Simulation summary

Formula, Symmetry, Case, Theory, Remark, Result
"Ge(100)-p(2×2) (clean, buckled dimers)", -, "I atom (bonded to Ge of the surface) of reacted SiH2I2 (split into H2ISi (on Ge) and I (on Ge)), coverage 0.78 per nm²", PBEsol ΔSCF on r2SCAN+rVV10 geometries, "its lab check passed, but had no case like this; other products may be lower", "core-level I 3d5/2 binding energy (from the vacuum level of the adsorbate-free surface, calibrated to one measured line) 624.03 eV"
4H-SiC, P63mc, "Ag on Si's site, on the hexagonal site of Si, net spin 1 μB at charge -2 and 0 μB at charge -3, in a metastable form at charge -3", HISS + one-dimensional multiphonon theory with HSE06 coupling, "such values missed their lab check badly, and real capture can be far faster", direct multiphonon capture cross-section at 300 K (electron capture at charge -2) 9.2e-21 cm²
Si40C44H60 model of a-SiC:H at 42 at% H, -, one H2O molecule, rev-vdW-DF2 on r2SCAN+rVV10 geometries, not checked against measurements; the glass is a bond-switching model, "solution energy at the lowest site (from the free gas, negative if bound, median over 5 cells) -0.39 eV"
WO2I2* → WOI2* + O* on the Si-terminated tetragonal WSi2(112) surface, -, -, harmonic transition-state theory on rev-vdW-DF2, this method missed its lab check on barriers; the surface itself rearranges; an earlier saddle may be higher; no saddle was found on the path, "log10 of the forward rate constant in s⁻¹ (200 °C) 8.5; log10 of the forward rate constant in s⁻¹ (300 °C) 9.4; log10 of the forward rate constant in s⁻¹ (400 °C) 10.0; log10 of the backward rate constant in s⁻¹ (300 °C, per site at unit coverages) 7.3; log10 of the reaction probability per collision from the gas (300 °C) 0.0"